Mn5GaSe8(110) surface (F-43m, No. 216), terminated by MnSe (out of MnSe2), with Se (out of MnSe2) and Mn3GaSe4 beneath by DFT (r2SCAN) => shift of the outer Mn atoms toward the vacuum, relative to the slab midplane -0.61 Å, shift of the outer Se atoms toward the vacuum, relative to the slab midplane -0.20 Å
MgMnGe2O6(110) surface (C2/c, No. 15), O-terminated, with Mn beneath by r2SCAN+U => shift of the outer O atoms toward the vacuum, relative to the slab midplane -0.02 Å
Zr3C2S(10-10) surface (P63/mmc, No. 194), terminated by 0.5 S (out of ZrS), with Zr (out of ZrC), C (out of ZrC), ZrS0.5 (out of ZrS) and ZrC beneath by DFT (r2SCAN) => workfunction 3.44 eV
Na2MgSi5O12 (P2/c), Al on Mg's site by DD-RSH-CAM (remark: further charges may be stable) => donor level (+/0) above Ev 8.35 eV, donor level (+/0) below Ec 1.09 eV, acceptor level (0/-) above Ev 8.91 eV, acceptor level (0/-) below Ec 0.53 eV
Bi2SbTe3 (P-3m1, No. 164) by r2SCAN+rVV10 => atomic volume 34.2 Å3/atom
CdGa4Sb4S(01-120) surface (R3m, No. 160), Ga4Sb4-terminated, with CdS beneath, from the bulk band edges by r2SCAN+rVV10 => CBM depth below vacuum 4.29 eV
bixbyite thulium(III) oxide(110) surface, Tm-terminated, with 3 O beneath, from the bulk band edges by hybrid DFT (HSE06) (remark: 4f levels left out) => CBM depth below vacuum 0.31 eV
Ni0.746Pd0.254 (Fm-3m, No. 225), randomly mixed alloy by DFT (r2SCAN) => enthalpy of mixing 39.6 meV per atom, regular solution parameter Ω 0.209 eV per shared site, spin magnetisation per atom 0.67 μB per atom, volumetric mass density 9.97 g/cc, excess volume relative to Vegard's law 2.1 %
Ag0.746Rh0.254 (Fm-3m, No. 225), randomly mixed alloy by DFT (r2SCAN) => ⟨dNN(Ag–Ag)⟩ 2.86 Å, average Ag–Rh bond length 2.86 Å, ⟨dNN(Rh–Rh)⟩ 2.70 Å
BaTeS3 (Pnma, No. 62), substitutional lanthanum impurity at the barium site by hybrid DFT (HSE06) => transition level (+/-) above Ev 1.85 eV, transition level (+/-) below Ec 0.83 eV
Ba2TiS4 (Pnma, No. 62), substitutional tantalum impurity at the titanium site by r2SCAN+rVV10 with HSE06 band edges (remark: further charges may be stable) => donor level (+/0) above Ev 2.61 eV, donor level (+/0) below Ec 0.35 eV
Ca2NiRuO6(001) surface (C2/m, No. 12), Ni-terminated, with O beneath and, on the other side, O-terminated, with Ca beneath by DFT (r2SCAN) => half the trace of the mean surface stress tensor (tensile positive) -1.4 N/m
Sr0.35Ca0.65WO4 (I41/a), random alloy by hybrid DFT (HSE06) => calculated energy band gap 5.82 eV
Ba3ZnPtO6 (R-3c, No. 167), zinc-on-barium antisite, Δμ at the growth limit of lowest defect ΔHf by r2SCAN with HSE06 band edges (remark: further charges may be stable) => defect formation energy of the +1 charge state for EF at the valence band edge 1.17 eV, defect formation energy of the 0 charge state for EF at the valence band edge 1.71 eV
Na3La9O3(BO3)8(10-12) surface (P-62m, No. 189), terminated by O (out of O2B), with half a layer of O, LaO, OB (out of O2B) and NaLaO4B2 beneath by DFT (r2SCAN) => shift of the outer O atoms toward the vacuum, relative to the slab midplane -0.50 Å
C14H14BrNO5 (P21), self-trapped electron by r2SCAN+rVV10 => polaron self-trapping energy 0.59 eV, Ec − Et 1.29 eV, distortion energy E_dist 0.70 eV, hopping barrier 0.26 eV